## CuPtSn8 in C222
GGA-PBEsol results
volume: 23.4 Å³ per atom

## MoNiRu in P-6m2
SevenNet-0 (machine-learned potential) results
elastic constant C44: 36.74 GPa
Poisson's ratio (Hill average): 0.398
longitudinal speed of sound in a polycrystal: 6.096 km/s
transverse speed of sound in a polycrystal: 2.507 km/s
elastic Debye temperature: 354.9 K

## NaSbOCl4 in C2/m
LDA results
volume: 21.2 Å³ per atom

## WNbC2 in R3m
PBEsol+SOC results
density of states within about 0.2 eV of the Fermi level: 0.368 states/eV per atom
mean Fermi velocity: 4.837 10⁵ m/s

## Ni3Pd3In2Sn4 in Imm2
GGA-PBEsol results
density of states within about 0.4 eV of the Fermi level: 0.405 states/eV per atom
shear modulus (Hill average): 46.10 GPa
Young's modulus (Hill average): 122.9 GPa
highest zone-centre vibration of the computed cell: 243.1 cm⁻¹
energy of mixing from Ni3InSn2 and Pd3InSn2 in the P6/mmm structure: 24.94 meV/atom
Poisson's ratio (Hill average): 0.333

## Rh3NiGa2 in P-3m1
vdW-DF-cx results
magnetic moment: 0.15 μB per atom

## RuCu2Al4 in I4/mmm
rSCAN results
density of states within about 0.2 eV of the Fermi level: 0.449 states/eV per atom

## ScZrSnC in P-6m2
GGA-PBEsol results
remark: without LO-TO splitting
highest zone-center phonon: 534 cm⁻¹

## ordered Ga0.2Al0.8N in Imm2, under uniaxial strain of -0.5% in the [100] direction
PET-OMAD-S (machine-learned potential) results
volume: 10.6 Å³ per atom

## Al3As2Sb in Imm2
r²SCAN results
electron effective mass: 0.33 electron masses

## ordered Cd0.5Zn0.5Se0.75Te0.25 in C2
r²SCAN results
lowest optical phonon at the zone centre (negative if imaginary): 48.82 cm⁻¹

## ZnPSeS2 in P-1
r2SCAN+D3(BJ) results
remark: doubtful
hole mass (harmonic mean over directions): 0.684 m_e